Compound	System	Method	Remark	Electronic adsorption energy ΔE_ads, exothermic negative [eV]
HBr adsorbed on hydroxylated monoclinic ZrO2(-111), with 4.5 bridging OH per nm²	coverage 0.75 per nm², intact	HSE06-D3//r2SCAN+rVV10	not checked against measurements; at best metastable, as a reacted form is lower in r2SCAN+rVV10	-0.49